We ran HSE06@PBE on HfGe3Si2N8 (#6) and found that its theoretical band gap E_g is 3.56 eV.

We ran DFT (PBEsol) on Cu4SnAs (#99) and found that its theoretical band gap E_g is 0.00 eV.

We ran r2SCAN+D4 on Al2PAs (#160) and found that its theoretical band gap E_g is 1.70 eV.

We ran HSE06@PBE on α-AlF3 (R-3c) (+3% biaxial strain in the (0001) plane, other dimensions held) and found that its theoretical band gap E_g is 9.86 eV. In the lab, unstrained AlF3 (R-3c) shows a band gap of 11.0 eV (approximate value).